Computed values

* MnCo5 (P4/mmm), (110) surface, 6.9 Å film: PBEsol (remark: doubtful) electronic density of states near the Fermi level (within about 0.2 eV) 1.415 states/eV per atom
* Sc5AsSe5(100) surface (C2/m, No. 12), 11.4 Å thin film: HSE06 electronic density of states near the Fermi level (within about 0.2 eV) 0.420 states/eV per atom
* HfTaS2Se2 (Cm), sheet, 1 layer: HISS electronic density of states near the Fermi level (within about 0.2 eV) 0.263 states/eV per atom
* YTaN2(10-10) surface (R-3m, No. 166), 4.6 Å thin film: r²SCAN electronic density of states near the Fermi level (within about 0.2 eV) 0.224 states/eV per atom
* Ti3Au4Al (I4/mmm): r²SCAN electronic density of states near the Fermi level (within about 0.2 eV) 0.523 states/eV per atom, spin polarization P close to the Fermi level 13.49 %, highest spin moment of any atom 0.820 Bohr magnetons
* Nb4Mo3Ru2(0001) surface (P-3m1, No. 164), 8.2 Å thin film: rVV10 electronic density of states near the Fermi level (within about 0.2 eV) 1.057 states/eV per atom
* Fe3Al2(100) surface (Fdd2, No. 43), 4.3 Å thin film: PBEsol (remark: doubtful: the cell's symmetry or starting geometry may have kept it from a lower structure) electronic density of states near the Fermi level (within about 0.2 eV) 1.104 states/eV per atom, spin polarization P close to the Fermi level -45.95 %, highest spin moment of any atom 2.288 Bohr magnetons
* Y3PtZn2(11-20) surface (P-3m1, No. 164), 9.8 Å thin film: r²SCAN electronic density of states near the Fermi level (within about 0.2 eV) 0.613 states/eV per atom